ωB97X-D3(BJ) gives the reactant complex of the gas-phase abstraction Ru(dmbd)(CO)3 + H → Ru(CH3C(CH2)C(CH2)CH2)(CO)3 + H2 (doublet; dmbd: 2,3-dimethylbutadiene) a d(C–H) for the bond broken by the reaction of 1.10 Å, a Mayer bond order (MBO) of the C–H bond cleaved during the reaction of 0.95, an interatomic distance for the H-H bond made in the reaction of 2.11 Å and a H–H Mayer bond order (bond formed in the reaction) of 0.00.

ωB97X-D3(BJ) gives the prereaction complex for Si(OCH$_{3}$)$_{3}$(CH$_{2}$CH$_{2}$CH$_{3}$)(g) + Si(O)(OSiH$_{3}$)$_{3}$(g) → Si(OCH$_{2}$)(OCH$_{3}$)$_{2}$(CH$_{2}$CH$_{2}$CH$_{3}$)(g) + Si(OH)(OSiH$_{3}$)$_{3}$(g) (doublet; second reactant: a molecular model of a non-bridging oxygen, which is an Si-O radical; surface modeled: silica) a d(C–H) for the bond broken by the reaction of 1.10 Å, a Mayer bond order (MBO) of the C–H bond cleaved during the reaction of 0.95, a r(O–H) for the bond made in the reaction of 2.45 Å and a bond order (Mayer) of the O–H bond formed on going from reactants to products of 0.00.

ωB97X-D3(BJ) gives gaseous CHBr⁺ (doublet, cation of: bromomethylene) a C–H distance of 1.097 Å, a C–Br distance of 1.693 Å and a Br–C–H angle of 133 °.

ωB97X-D3(BJ) predicts that gaseous CHCl2I⁺ (doublet, cation of: dichloroiodomethane) has a C–H distance of 1.086 Å, a minimum C–Cl distance between central atom and ligand of 1.702 Å, a center-to-ligand d$_{max}$(C–Cl) of 1.758 Å, a C–I distance of 2.159 Å, an angle Cl-C-Cl of 116 ° and a smallest angle subtended at carbon by its chlorine and hydrogen neighbours of 111 °.

ωB97X-D3(BJ) gives the gas-phase abstraction Ru(PhEt)(chd) + OH → Ru(cyclo[CH2CHCHCHCHCH])(PhEt) + H2O (PhEt: ethylbenzene, chd: 1,3-cyclohexadiene) a distance between the C and H atoms of the reacting bond in the first reactant of 1.11 Å, a Mayer bond order of the first reactant's reacting carbon–hydrogen bond of 0.94, a Hirshfeld charge q_Ru in reactant 1 of 0.32 e and a Hirshfeld charge of the reaction-site C atom in the first reactant of -0.08 e.

ωB97X-D3(BJ) gives Si(CH$_{3}$)$_{4}$ + OH → Si(CH$_{2}$)(CH$_{3}$)$_{3}$ + H$_{2}$O (abstraction, gas phase) a distance between the C and H atoms of the reacting bond in the first reactant of 1.10 Å, a Mayer bond order of the first reactant's reacting carbon–hydrogen bond of 0.93 and a Hirshfeld charge of the reaction-site C atom in the first reactant of -0.24 e.

ωB97X-D3(BJ) predicts that the gas-phase abstraction Zn(C2H5)2 + OH → Zn(C2H4)(C2H5) + H2O has a distance between the C and H atoms of the reacting bond in the first reactant of 1.10 Å, a Mayer bond order of the first reactant's reacting carbon–hydrogen bond of 0.98, a Hirshfeld charge q_Zn in reactant 1 of 0.48 e and a Hirshfeld charge of the reaction-site C atom in the first reactant of -0.14 e.

ωB97X-D3(BJ) gives the reactant complex of the gas-phase abstraction Ir(EtCp)(cod) + OH → Ir(cyclo[CH2CH2CHCHCH2CHCHCH])(EtCp) + H2O (doublet; cod: 1,5-cyclooctadiene) a d(C–H) for the bond broken by the reaction of 1.10 Å, a Mayer bond order (MBO) of the C–H bond cleaved during the reaction of 0.94, a r(O–H) for the bond made in the reaction of 2.97 Å and a bond order (Mayer) of the O–H bond formed on going from reactants to products of 0.00.

ωB97X-D3(BJ) predicts that the entrance-channel complex of the gas-phase Al(C$_{2}$H$_{5}$)$_{3}$ + CH$_{3}$ → Al(CH$_{3}$CH)(C$_{2}$H$_{5}$)$_{2}$ + CH$_{4}$ abstraction (spin multiplicity 2) has a d(C–H) for the bond broken by the reaction of 1.11 Å, a Mayer bond order (MBO) of the C–H bond cleaved during the reaction of 0.90, a r(C–H) for the bond made in the reaction of 3.24 Å and a bond order (Mayer) of the C–H bond formed on going from reactants to products of 0.00.

ωB97X-D3(BJ) gives the reactant complex of the gas-phase abstraction Pt(MeCp)(CH3)3 + CH3 → Pt(MeCp)(CH2)(CH3)2 + CH4 (spin multiplicity 2) a d(C–H) for the bond broken by the reaction of 1.10 Å, a Mayer bond order (MBO) of the C–H bond cleaved during the reaction of 0.95, a r(C–H) for the bond made in the reaction of 2.99 Å and a bond order (Mayer) of the C–H bond formed on going from reactants to products of 0.00.

ωB97X-D3(BJ) predicts that the gas-phase reaction Ru(C2H5)Cp(CO)2 + Si(O)(OSiH3)3 → Ru(C2H4)Cp(CO)2 + Si(OH)(OSiH3)3 (second reactant: a molecular model of a non-bridging oxygen, which is an Si-O radical; surface modeled: silica) has a distance between the C and H atoms of the reacting bond in the first reactant of 1.10 Å, a Mayer bond order of the first reactant's reacting carbon–hydrogen bond of 0.97, a Hirshfeld charge q_Ru in reactant 1 of 0.33 e and a Hirshfeld charge of the reaction-site C atom in the first reactant of -0.14 e.

PBE0-D3(BJ) gives gaseous C2H2 a C-H bond length of 1.06 Å and a C-C distance of 1.20 Å.

ωB97X-D3(BJ) predicts that the reactant complex of the gas-phase abstraction Rh(cod)Cp + H → Rh(cyclo[CH2CH2CHCHCH2CHCHCH])Cp + H2 (doublet; cod: 1,5-cyclooctadiene) has a d(C–H) for the bond broken by the reaction of 1.10 Å, a Mayer bond order (MBO) of the C–H bond cleaved during the reaction of 0.94, an interatomic distance for the H-H bond made in the reaction of 5.24 Å and a H–H Mayer bond order (bond formed in the reaction) of 0.00.

ωB97X-D3(BJ) predicts that the reactant complex of the gas-phase abstraction Ni(EtCp)2 + OH → Ni(cyclo[C(CHCH3)CHCHCHCH])(EtCp) + H2O (spin multiplicity 2) has a d(C–H) for the bond broken by the reaction of 1.10 Å, a Mayer bond order (MBO) of the C–H bond cleaved during the reaction of 0.92, a r(O–H) for the bond made in the reaction of 2.89 Å and a bond order (Mayer) of the O–H bond formed on going from reactants to products of 0.00.

ωB97X-D3(BJ) predicts that the transition state of the gas-phase abstraction Ir(MeCp)(chd) + CH3 → Ir(cyclo[C(CH2)CHCHCHCH])(chd) + CH4 (doublet path; chd: 1,3-cyclohexadiene) has a C-H distance (breaking bond) of 1.30 Å, a Mayer bond order of the breaking C–H bond of 0.56, an incipient C–H bond distance of 1.39 Å and a MBO(C···H) for the bond being formed of 0.50.

ωB97X-D3(BJ) gives the gas-phase abstraction Ir(MeCp)(chd) + OH → Ir(cyclo[CH2CHCHCHCHCH])(MeCp) + H2O (chd: 1,3-cyclohexadiene) a distance between the C and H atoms of the reacting bond in the first reactant of 1.11 Å, a Mayer bond order of the first reactant's reacting carbon–hydrogen bond of 0.93, a Hirshfeld charge q_Ir in reactant 1 of 0.15 e and a Hirshfeld charge of the reaction-site C atom in the first reactant of -0.08 e.